First-principles data

r²SCAN predicts that an H atom (neighbours Zn at 1.69 Å (which has 4 O), In at 2.43 Å (4 O); nearest O at 2.27 and 2.60 Å) with the most spin in its sphere at interstitial H (charge 0; as H on metal; nearest metals Zn at 1.7 Å, In at 2.4 Å, Zn at 2.7 Å, Zn at 3.0 Å and Zn at 3.8 Å) in a-InGaZnO<sub>4</sub> (low density, 5.53 g/cc) (remark: a learned potential made the glass; the structure isn't a minimum in HSE06; this form is never the stable one in HSE06) has a net s spin on the atom (in its PAW sphere) of 0.215 electrons.
PBEsol ΔSCF on r2SCAN geometries predicts that the mean line of the regular W atoms inside the electrode in a stack of (010)-oriented monoclinic HfO<sub>2</sub> between (110)-oriented tungsten electrodes with an additional 5.6 oxygen atoms per square nanometre (remark: one small model of the interface) has a core-level W 4f7/2 binding energy (from the Fermi level, calibrated to one measured line) of 31.14 eV.